First-principles data

According to DFT (PBEsol), Ti3MoCo2Cu2 in P4mm has an electronic DOS in a window of about ±0.2 eV centered on the Fermi energy of 0.610 states/eV per atom, a G_Hill of 72.05 GPa, a polycrystalline Young's modulus (Hill) of 191.1 GPa, an elastic constant C11 of 305.6 GPa, an elastic constant C12 of 104.8 GPa and an elastic constant C13 of 149.4 GPa.